Calculated properties

[r2SCAN meta-GGA] PtIn5 (I4/mcm): bare Drude plasma energy = 4.37 eV, lowest bare plasma energy over all polarisations = 3.32 eV, lowest plasmon energy = 12.39 eV, quasi-static Q_LSPR (−ε_1/ε_2) at 633 nm = 0.52, solar absorptance of an opaque sample = 28 %, visible light transmittance of a 10 nm film = 11 %
[r2SCAN meta-GGA] orthorhombic Fr3Pt2O4 (Cmcm): convex hull distance ΔE_hull = 0.0 meV atom⁻¹, mass density = 8.93 g/cm^3, ΔH_f (incl. SOC) = -1.132 eV per atom
[r²SCAN+rVV10] orthorhombic Y4BiS2 (Cmcm): heat of formation = -1.66 eV per atom
[r2SCAN meta-GGA] monoclinic SrRuZn3 (C2/m): mean Bader atomic volume of strontium = 19.4 Å³, mean Bader atomic volume of ruthenium = 22.5 Å³, mean Bader atomic volume of zinc = 18.5 Å³
[r²SCAN+rVV10] tetradymite-type Hf2PTe2 (R-3m): mean Bader atomic volume of hafnium = 13.9 Å³, mean Bader atomic volume of phosphorus = 23.6 Å³, mean Bader atomic volume of tellurium = 36.1 Å³
[r2SCAN meta-GGA] monoclinic HfZr2Ni2Pd2As4 (Pm): number of 5d electrons per hafnium atom in filled states = 3.1, occupied Hf 5d band centre relative to E_F = -3.32 eV, number of 4d electrons per zirconium atom in filled states = 3.1, occupied Zr 4d band centre relative to E_F = -3.07 eV, number of 3d electrons per nickel atom in filled states = 8.9, occupied Ni 3d band centre relative to E_F = -2.38 eV
[r²SCAN+rVV10 shifted to the HSE06 gap] monoclinic C10H4O2S2 (P21/c): refractive index at 25° from [001] at a wavelength of 589 nm = 1.95, index of refraction for b-polarized light (589 nm) = 2.20, refractive index at 589 nm in a direction 38° from the a axis = 2.53
[r2SCAN meta-GGA] monoclinic Ba2Pt2GaSn3 (Cm): elastic stiffness constant C46 = 0.2 GPa
[r2SCAN meta-GGA] tetragonal Y2Co4Si3P (P4mm): volume magnetization μ_0M = 0.11 T, spin polarization at E_F = 26 %
[r2SCAN meta-GGA] cubic ScCuAuAl (F-43m): mean Bader atomic volume of scandium = 10.3 Å³, mean Bader atomic volume of copper = 17.0 Å³, mean Bader atomic volume of gold = 26.9 Å³, mean Bader atomic volume of aluminum = 10.5 Å³
[r2SCAN meta-GGA] orthorhombic Sr2NiSi3 (Fmmm): absorptive part of the interband relative permittivity at 0.5 eV = 38, absorptive part of the interband relative permittivity at 0.75 eV = 31, absorptive part of the interband relative permittivity at 1 eV = 12, absorptive part of the interband relative permittivity at 1.25 eV = 9.5, absorptive part of the interband relative permittivity at 1.5 eV = 11, absorptive part of the interband relative permittivity at 2 eV = 9.0
[r²SCAN+SOC] monoclinic RbNa2In3Br6 (C2/m): spin-splitting energy ΔE (VB) = 0.00 meV, valence-band spin-splitting constant = 0.00 eV Å, conduction-band spin splitting = 0.00 meV, conduction-band spin-splitting coefficient α = 0.00 eV Å
[r²SCAN+rVV10 shifted to the HSE06 gap] triclinic C16H20Cl2CuN8O6 (P-1): refractive index at 21° from [001] at a wavelength of 589 nm = 1.56, refractive index at 589 nm in a direction 32° from the a axis = 1.85, refractive index at 589 nm for light polarized at 26° to b = 1.93
[r2SCAN meta-GGA] monoclinic Cu2In2O5 (P2/c): density of states effective mass for electrons = 0.31 m₀, N_C (300 K) = 4.2e+18 per cm³, separation between the lowest conduction band and the next one of the same spin = 0.29 eV, energy of the opposite-spin conduction band minimum above the CBM = 0.00 eV, m_h = 6.5 m₀, valence-band density-of-states effective mass = 6.0 m₀
[r²SCAN+U+rVV10] triclinic K2MoBrCl6 (P1): heat of formation = -1.36 eV per atom
[r2SCAN meta-GGA] orthorhombic Mg6Pd2Bi (Immm): number of 4d electrons per palladium atom in filled states = 9.7, occupied Pd 4d band centre relative to E_F = -3.40 eV, number of 6s electrons per bismuth atom in filled states = 1.9, occupied Bi 6s band centre relative to E_F = -11.53 eV, number of 6p electrons per bismuth atom in filled states = 4.6, occupied Bi 6p band centre relative to E_F = -3.29 eV
[r2SCAN meta-GGA] tetragonal GaZrSe (I4/mmm): L* value = 72, colour parameter a* = 1, b* (CIELAB color) = 2, chroma (C*_ab) = 3
[r2SCAN meta-GGA] tetragonal Co2Pt (I41/amd): platinum site moment = 0.33 μ_B
[r²SCAN+rVV10] monoclinic CsK3Cu2P2 (Pm): average Cs Bader charge = 0.65 e, average K Bader charge = 0.75 e, average Cu Bader charge = -0.09 e, average P Bader charge = -1.36 e
[r2SCAN meta-GGA] Mg4AuIn (Pmmm): shear modulus μ = 25.3 GPa, Young's modulus of elasticity = 63.8 GPa, Poisson's ratio σ = 0.26, mass density = 5.10 g/cm^3, modulus of hydrostatic compression = 39.3 GPa, universal anisotropy = 1.8
[r2SCAN meta-GGA] tetragonal Ca2MgPt4Sn3 (P-4m2): spectral reflectance R(λ) at 450 nm = 43 %, spectral reflectance R(λ) at 550 nm = 57 %, spectral reflectance R(λ) at 633 nm = 63 %, spectral reflectance R(λ) at 650 nm = 66 %
[r²SCAN+U] triclinic MgMn4Si8O22 (P1): hole effective density of states (Nv) at 300 K = 2.7e+20 per cm³, spacing between the uppermost valence band and the next one of like spin = 1.03 eV, ΔE to VB top of opposite spin = 0.59 eV
[r²SCAN+rVV10] Hf2TiSe6 (C2/m): number of 5d electrons per hafnium atom in filled states = 2.7, number of 3d electrons per titanium atom in filled states = 2.6, Ti 3d-band center vs. VBM (occupied states) = -2.93 eV, number of 4p electrons per selenium atom in filled states = 4.5, Se 4p-band center vs. VBM (occupied states) = -2.80 eV
[HSE06 hybrid DFT] orthorhombic Ba2HoInS5 (Cmc21) (remark: 4f levels left out): calculated energy gap = 2.73 eV
[r2SCAN meta-GGA] orthorhombic La2Ni2Al (Immm): EFG V_zz (La) = 8.49 ×10²¹ V/m², La-site field-gradient asymmetry parameter = 0.36, magnitude of the La quadrupole coupling constant = 42.3 MHz, highest pure quadrupole resonance frequency of lanthanum = 8.94 MHz, EFG V_zz (Ni) = 5.91 ×10²¹ V/m², Ni-site field-gradient asymmetry parameter = 0.00
[r2SCAN meta-GGA] Au4InGaBi2 (P2/m): average Au Bader charge = -0.66 e, average In Bader charge = 0.76 e, average Ga Bader charge = 0.64 e, average Bi Bader charge = 0.61 e
[r2SCAN meta-GGA] RaSi7N10 (Pc): mean Bader atomic volume of radium = 28.4 Å³, mean Bader atomic volume of silicon = 3.2 Å³, mean Bader atomic volume of nitrogen = 16.4 Å³
[r2SCAN meta-GGA] tetragonal MgCo2Al (P4/mmm): calculated energy gap = 0.00 eV
[r2SCAN meta-GGA] orthorhombic Sc4AsS3 (Cmmm): bare Drude plasma energy = 5.18 eV, lowest plasmon energy = 19.17 eV, quasi-static Q_LSPR (−ε_1/ε_2) at 633 nm = 0.23, solar absorptance of an opaque sample = 43 %, visible light transmittance of a 10 nm film = 74 %, width of the photon-energy range with hyperbolic dispersion = 0.00 eV
[r²SCAN+rVV10] trigonal Ba9Bi3N2 (P-3m1): Ba 5d partial density of states at the Fermi level per eV per Ba atom = 0.72, Bi 6s partial density of states at the Fermi level per eV per Bi atom = 0.015, Bi 6p partial density of states at the Fermi level per eV per Bi atom = 0.070, N 2p partial density of states at the Fermi level per eV per N atom = 0.014
[r2SCAN meta-GGA] orthorhombic Th2Ta2O9 (C2221): energy separation between the two highest valence bands = 0.02 eV
[r2SCAN meta-GGA] tetragonal Y2ScRh3 (P4/mmm): bare Drude plasma energy = 4.80 eV, lowest bare plasma energy over all polarisations = 4.71 eV, lowest plasmon energy = 10.96 eV, quasi-static Q_LSPR (−ε_1/ε_2) at 633 nm = 0.48, solar absorptance of an opaque sample = 40 %, visible light transmittance of a 10 nm film = 45 %